DFT results

| compound | symmetry | case | functional | remark | result |
|---|---|---|---|---|---|
| RuO2 | P42/mnm | Mn substituting for Ru, 1 in 8 | HSEsol | doubtful: the cells may be in different spin or electronic states, so their differences needn't come from the stated change | density of states within about 0.4 eV of the Fermi energy 0.031 states/eV per atom; net spin magnetization integrated over the cell 1 μ_B |
| hexagonal intermetallic MnPdNi₆ | P-6m2, no. 187 | - | OFR2 | doubtful: it includes the strain energy of another functional's geometry | ΔH_f -0.01 eV per atom |
| tetragonal rubidium nickel fluoride (Rb₂NiF₅) | P4/mmm, no. 123 | neutral Fᵢ center, 32-atom host supercell | MS1 | doubtful: the moment doesn't fit the electron count, so bands are partly filled on this k-mesh | net spin magnetization integrated over the cell 3.181 μ_B; maximum site-projected spin moment 0.790 μ_B |
| triclinic Cu₄Ge₂S₂Te₃Se | P1, no. 1 | - | DFT-r2SCAN | - | ΔH_f -0.21 eV per atom |
| A15 Nb₃Sn | - | Co_Nb center, sublattice concentration 1/24 | GAM | - | density of states within about 0.4 eV of the Fermi energy 1.029 states/eV per atom |
| cubic intermetallic CaLaAuSn | F-43m, no. 216 | - | r2SCAN+SOC | - | theoretical gap between the highest occupied and lowest unoccupied levels 0.000 eV |
| orthorhombic lanthanum iron silicide (LaFeSi₂) | Cmcm, no. 63 | (001)-oriented surface, 8.0 Å thick layer | DFT-HSE06 | doubtful: it includes the strain energy of another functional's geometry | surface energy γ 0.73 J/m2 |
| (110)-oriented tetragonal intermetallic TaMn₄Al₃ surface | P4/mmm, no. 123 | 10.6 Å thick layer | SOGGA | - | electron work function 4.67 eV |
| (001)-oriented orthorhombic intermetallic YIrSn surface | Pnma, no. 62 | 8.0 Å thick layer | SevenNet-l3i5 (machine-learned potential) | - | surface energy γ 0.92 J/m2 |
| cubic intermetallic YRhPdIn | F-43m, no. 216 | neutral In_Rh center, 32-atom supercell, elemental reference states | PET-MAD-S 1.6 (machine-learned potential) | - | formation enthalpy 1.04 eV |
| orthorhombic intermetallic Sr₂Au₃AgAl₄ | C222, no. 21 | Ga_Al center (site 3 of 3), sublattice concentration 1/12 | optB88-vdW | - | density of states within about 0.4 eV of the Fermi energy 0.473 states/eV per atom |
| hexagonal tantalum tin selenide (TaSnSe₂) | P-6m2, no. 187 | - | DFT-HSE06 | doubtful: it includes the strain energy of another functional's geometry | ΔH_f -0.70 eV per atom |
| monoclinic ordered In₀.₆Ga₀.₄P | C2, no. 5 | Se_P center (site 1 of 3), sublattice concentration 1/15 | r2SCAN+D3(BJ)-ATM | - | energy of substitution 0.74 eV |
| cubic Cs₂GeF₆ | Fm-3m, no. 225 | Sn_Ge center, sublattice concentration 1/4 | DFT-PBEsol | - | theoretical widest DOS gap near the Fermi level E_F 5.968 eV; theoretical gap between the highest occupied and lowest unoccupied levels 5.968 eV |
| orthorhombic intermetallic BaMg | Pmma, no. 51 | - | DFT-HSE06 | - | theoretical VBM–CBM gap 0.00 eV |
| tetragonal intermetallic TiRhCoIn | I-4m2, no. 119 | neutral V_Rh center, 32-atom host supercell | DFT-r2SCAN | - | density of states within about 0.4 eV of the Fermi energy 0.376 states/eV per atom; spin polarization near E_F 1.65 %; net spin magnetization integrated over the cell 0.552 μ_B; maximum site-projected spin moment 1.582 μ_B |
| Na2LiScCl6 | R3 | neutral Cl vacancy (site 2 of 2), 40-atom cell | DFT-HSE06 | - | theoretical widest DOS gap near the Fermi level E_F 4.450 eV; net spin magnetization integrated over the cell 1 μ_B; maximum site-projected spin moment 0.512 μ_B; theoretical gap between the highest occupied and lowest unoccupied levels 1.057 eV |
| tetragonal ordered In₀.₂Al₀.₈P | I-4m2, no. 119 | Cd_In center, sublattice concentration 1/5 | DFT-HSE06 | - | energy of substitution 1.53 eV |
| (001)-oriented orthorhombic intermetallic W₂Cr surface | Cmcm, no. 63 | 6.5 Å thick layer | DFT-r2SCAN | - | density of states within about 0.2 eV of the Fermi energy 0.924 states/eV per atom |
| tetragonal intermetallic Pd₂AuSn | P4/mmm, no. 123 | neutral V_Au center, 32-atom supercell, elemental reference states | PET-OMat-S (machine-learned potential) | - | formation enthalpy 0.45 eV |
| (001)-oriented orthorhombic intermetallic Ti₃Ga surface | Pmmn, no. 59 | 10.2 Å thick layer | DFT-HSE06 | - | electron work function 4.03 eV |
| tetragonal potassium gold telluride (KAuTe₂) | P4/mbm, no. 127 | (100)-oriented surface, 16.1 Å thick layer | DFT-HSE06 | - | CBM depth below vacuum 4.12 eV |
| AgCuTeO | P4/nmm | - | PBEsol+DMFT | - | largest screened d-shell local moment in the paramagnetic phase 0.715 μ_B; highest instantaneous on-site magnetic moment of the d electrons 0.877 μ_B |
| hexagonal intermetallic BaPtZn | P6₃/mmc, no. 194 | La_Ba center, sublattice concentration 1/8 | DFT-r2SCAN | doubtful | density of states within about 0.4 eV of the Fermi energy 0.452 states/eV per atom |